Relaxed structures from a DFT study of cleavage through a sheet of Sc on Ir sites in the (111) plane of Ir (Fm-3m); 3.91 Sc per nm² or 1 per 4 primitive cells of the plane, neutral cell, cut between atomic planes 2.22 Å apart

They can include metastable forms, forms that only their symmetry keeps from distorting, and reference structures, such as a clean host or a free molecule. Many lattices were held, and may come from another functional. Learned potentials proposed many of the starting structures, and made any amorphous part.

A slab (27 Ir and 1 Sc atoms), relaxed in r2SCAN with the first 4 atoms held:
28
Lattice="5.4355 0 0 2.7177 4.7073 0 0 0 25.8" pbc="T T F"
Ir 1.36 0.784 12.907
Ir 4.077 0.784 12.907
Ir 2.718 3.138 12.907
Ir 5.436 3.138 12.907
Ir 1.36 0.784 6.301
Ir 4.077 0.787 6.302
Ir 2.721 3.136 6.302
Ir 5.434 3.136 6.302
Ir 2.719 1.569 8.462
Ir 5.435 1.569 8.462
Ir 4.077 3.921 8.462
Ir 6.795 3.922 8.467
Ir 0.001 0 10.674
Ir 2.718 0 10.674
Ir 1.36 2.352 10.674
Ir 4.077 2.353 10.678
Ir 2.717 1.568 15.135
Ir 5.438 1.568 15.135
Ir 4.077 3.924 15.135
Ir 6.795 3.922 15.096
Ir 0.004 0.002 17.344
Ir 2.715 0.002 17.344
Ir 1.36 2.349 17.344
Ir 4.077 2.353 17.389
Ir 4.077 0.805 19.506
Ir 2.736 3.127 19.506
Ir 5.418 3.127 19.506
Sc 1.36 0.784 19.926

A periodic cell of the crystal with a sheet of the guest (Ir27Sc), relaxed in r2SCAN:
{"group": "R-3m", "cell": {"a": 5.435, "c": 46.883}, "sites": [["Ir", "6c", 0, 0, 0.1429], ["Ir", "6c", 0, 0, 0.2863], ["Ir", "6c", 0, 0, 0.43], ["Ir", "9e", 0, 0.5, 0], ["Ir", "18h", 0.0001, 0.5001, 0.4286], ["Ir", "18h", 0.0007, 0.5004, 0.8571], ["Ir", "18h", 0.0035, 0.5017, 0.2851], ["Sc", "3a", 0, 0, 0]]}
